{"formula": "monoclinic As₂SeSCl₂", "sg": "Pm, no. 6", "xc": "rVV10", "remark": "doubtful: the cell and its end members may not have kept one structure", "alloy formation enthalpy from the P21/m parent compounds AsSCl and AsSeCl [meV atom⁻¹]": 1.942}